According to HSE06, O interstitial in the interfacial region of Al₂O₃ on Ga-terminated (001) GaAs (8.1 Å into the GaAs from interface 2, the lower cation-terminated (001) face of GaAs against Al2O3, bonded to 1 As + 1 Ga at charge 0, bonded to 4 Ga at charge -2) (remark: one site in one model; this method missed its lab check) has a transition level above valence band of GaAs (0/-2) of 1.21 eV, a transition level below conduction band of GaAs (0/-2) of 0.04 eV, a transition level above valence band of amorphous Al2O3 (0/-2) of 4.02 eV and a transition level below conduction band of amorphous Al2O3 (0/-2) of 1.42 eV.